{"compound": "gaseous RhMeF", "system": "name: fluoro(methyl)rhodium", "method": "binary-encounter-Bethe (BEB) theory on G0W0 levels//ωB97X-D3(BJ)", "remark": "not checked against measurements", "maximum total EI cross section [Å²]": 11.2, "electron energy E_max at peak ionization cross section [eV]": 82}
{"compound": "amorphous In-Ga-Zn oxide (In:Ga:Zn = 1:1:4)", "system": "O atom (bonded to 1 Ga and 3 Zn; 2.69 Å from the defect) at an O vacancy holding one H (charge +1; as H on metal; the missing O was bonded to 2 Ga and 2 Zn; nearest metals Ga at 1.8 Å, Ga at 1.9 Å, Zn at 2.5 Å, Zn at 2.7 Å and Zn at 3.3 Å)", "method": "LAK on r2SCAN geometries", "remark": "such values missed their lab check; a learned potential made the glass; includes a lasting rearrangement of the glass", "C_Q (e²qQ/h) of ¹⁷O [MHz]": -1.68}
{"compound": "freestanding (011)-oriented ZrO2 thin film 8 cation layers thick, cut from the ferroelectric orthorhombic Pca2_1 phase", "system": "c as the polar axis, uptake of 1 NH3 per surface in a 38 Å² cell", "method": "r2SCAN+rVV10", "remark": "not checked against measurements; includes the effect of the field from its faces' net charge; the bare film is only metastable; it may have no barrier to the lower form; only metastable", "[E(slab + n NH3) − E(bare slab) − n E(NH3)]/n [eV]": -1.306}
{"compound": "tetragonal strontium titanium oxide", "space_group": "I4/mcm", "system": "Tc_Ti, charge +1, spin 1, about C1 symmetry, nucleus: O with 1 Tc at 1.89 Å, 1 Ti at 2.09 Å and 2 Sr at 2.70 to 2.72 Å, 1.89 Å from the atom with the most spin, mean of 2 alike", "method": "r2SCAN on HSE06 geometries", "remark": "some of the distortion may be the host's own", "¹⁷O nuclear quadrupole coupling e²Qq/h [MHz]": 2.37, "Voronoi atomic spin population ρ [electrons]": 0.071}
{"compound": "amorphous In-Zn oxide (In:Zn = 2:1)", "system": "defect-free", "method": "r2SCAN", "remark": "such values missed their lab check, which had only other elements; a learned potential made the glass", "ensemble average of the mean ¹¹⁵In C_Q magnitude over 8 quenched structures [MHz]": 197, "mean absolute C_Q(¹¹⁵In), min. of 8 quenched samples [MHz]": 184, "¹¹⁵In NMR quadrupolar coupling C_Q (mean absolute value, maximum over 8 melt-quench models) [MHz]": 221, "1σ scatter of the mean absolute C_Q = e²qQ/h of ¹¹⁵In over 8 quenched samples [MHz]": 12}
{"compound": "LaCl3 (10-10)", "system": "reaction La* + 3 Cl* + 2 C2H6(g) → La vacancy + LaCl(C2H5)2(g) + 2 HCl(g) at a top La atom (originally bonded to 8 Cl), in-plane supercell area: 1.96 nm2", "method": "r2SCAN+rVV10", "remark": "this method missed its lab check on which materials etch", "overall energy of reaction per atom etched [eV]": 10.28}
{"compound": "interstitial C near the interface of amorphous SiO2 on amorphous InGaZnO4", "system": "1.4 Å into the amorphous InGaZnO4 from interface 2, bonded to 1 Ga + 2 O at charge +2, bonded to 2 O + 1 Zn at charge 0", "method": "HISS", "remark": "one site in one model; one charge is only metastable; the glass itself may hold the carrier; includes a wider rearrangement of the stack; not converged with the cell's size; the same calculation in HSE06 missed its lab check", "ε(+2/+1) − E_VBM, a-InGaZnO4 [eV]": 3.80}
{"compound": "Fe segregated at the Σ3 (111)[1-10] symmetric tilt grain boundary in fcc Cu", "system": "area per solute atom of 0.66 nm²", "method": "r2SCAN", "remark": "only its sign was checked against measurements", "free-surface minus interface segregation energy per solute atom (Rice-Wang, negative = embrittling), with the most stable site on either fracture surface [eV]": -0.02, "change in work of separation per unit area (solute at its most stable site on either fracture surface) [J/m²]": 0.00}